formula	space group	system	functional	remark	substitution energy [eV]
trigonal Se4SnTi	P3m1	As_Se (site 3 of 4), 1 in 16	LDA	doubtful: it includes the strain energy of another functional's geometry	1.4
orthorhombic AsGa2InP2	Imm2	Sn_As, 1 in 5	MACE-MPA-0 (machine-learned potential)	-	1.2
monoclinic Ga3In3Se2Te4	Cm	As_Te (site 2 of 4), 1 in 12	PET-OMAD-S+D3(BJ) (machine-learned potential)	-	0.5
B1 CZr	-	Ta_Zr, 1 in 16	r2SCAN	-	0.3